DFT results

Compound & Symmetry & System & Functional & Remark & Result \\
\hline
rhombohedral Na$_{3}$Ag$_{3}$Bi$_{2}$ & #166 & - & r2SCAN & - & hole mass (harmonic mean over directions) 0.226 m_e; median energy of the optical transitions 1.951 eV \\
monoclinic C$_{4}$H$_{8}$N$_{2}$O$_{4}$ & #12 & shear strain of +3.6% between the [100] and [010] directions & HSE06+D3 & doubtful & hole mass (harmonic mean over directions) 5.997 m_e \\
monoclinic Cu$_{2}$HgSiSeS$_{2}$Te & #8 & uniaxially strained by +2% along [001] & HSE06 & doubtful & hole mass (harmonic mean over directions) 0.702 m_e \\
Ca3Al3Sn2NbO14 & P321 & - & PBEsol & doubtful: two programs disagree under PBEsol & hole mass (harmonic mean over directions) 2.380 m_e; elastic constant C11 85.73 GPa; elastic constant C12 122.8 GPa \\
cubic SrTiO$_{3}$ & #221 & shear strain of +1.5% between the [001] and [110] directions & OFR2 & - & hole mass (harmonic mean over directions) 1.140 m_e; median energy of the optical transitions 5.662 eV; energy relative to the unstrained cell 0.975 meV/atom; shear stress 1.746 GPa \\
monoclinic MgBi$_{2}$O$_{4}$ & #12 & - & GAM & doubtful & hole mass (harmonic mean over directions) 1.045 m_e \\
Sr3CaO4 & Pm-3m & - & TASK & - & hole mass (harmonic mean over directions) 1.047 m_e \\
tetragonal Ba$_{2}$TiGeO$_{6}$ & #123 & - & r2SCAN & doubtful & hole mass (harmonic mean over directions) 1.167 m_e \\
K4CdAsP & R3m & - & SCAN & doubtful & hole mass (harmonic mean over directions) 2.150 m_e \\
rhombohedral KYbO$_{2}$ & #166 & - & SCAN+rVV10 & 4f levels left out & hole mass (harmonic mean over directions) 0.952 m_e \\
monoclinic TlSeS & #14 & P = 1.5 GPa & rev-vdW-DF2 & - & hole mass (harmonic mean over directions) 0.624 m_e \\
rhombohedral Sr$_{3}$Sb$_{2}$O$_{8}$ & #166 & - & LDA & doubtful & hole mass (harmonic mean over directions) 2.557 m_e \\
tetragonal MgSnO$_{3}$ & #99 & - & r2SCAN+rVV10 & doubtful & hole mass (harmonic mean over directions) 2.465 m_e \\
orthorhombic Sn$_{2}$Pb$_{2}$GeSTe$_{4}$ & #44 & -0.5% equibiaxial strain in (001) & r2SCAN & - & hole mass (harmonic mean over directions) 0.089 m_e; energy relative to the unstrained cell 0.669 meV/atom; mean in-plane stress, positive in tension -0.587 GPa \\
orthorhombic Mg$_{2}$SnSiN$_{4}$ & #40 & - & PBEsol & - & hole mass (harmonic mean over directions) 1.134 m_e; energy relative to the I-42m order 37.09 meV/atom \\
C26H8Br2F14N2O4 & P-1 & - & rVV10 & doubtful & hole mass (harmonic mean over directions) 4.206 m_e \\
rhombohedral Sr$_{4}$N$_{2}$FCl & #166 & - & r2SCAN & doubtful & hole mass (harmonic mean over directions) 2.962 m_e \\
C4H6N6O3 & C2/c & - & LMBJ & doubtful & hole mass (harmonic mean over directions) 6.258 m_e \\
YLuH2O2S2 & Pm & +2.4% biaxial strain in the (001) plane, other dimensions held & r2SCAN & - & hole mass (harmonic mean over directions) 1.068 m_e; median energy of the optical transitions 7.101 eV; energy relative to the unstrained cell 8.943 meV/atom; mean in-plane stress, positive in tension 4.128 GPa \\
triclinic MgCdHg$_{2}$Se$_{4}$ & #2 & - & r2SCAN & - & hole mass (harmonic mean over directions) 0.823 m_e \\
ScWN3 & C2/m & on the lattice of YWN3 & r2SCAN & doubtful & hole mass (harmonic mean over directions) 1.263 m_e \\
orthorhombic SrB$_{2}$S$_{4}$ & #66 & - & HSE06 & doubtful & hole mass (harmonic mean over directions) 0.674 m_e \\
BaSr3Zr4O12 & Amm2 & - & PBEsol & doubtful & hole mass (harmonic mean over directions) 2.009 m_e \\
rhombohedral Ga$_{2}$Al$_{3}$P$_{5}$ & #160 & uniaxially strained by +2.4% along [11$\bar{2}$0] & PBEsol & - & hole mass (harmonic mean over directions) 0.299 m_e; energy relative to the unstrained cell 4.452 meV/atom; uniaxial stress, positive in tension 2.938 GPa \\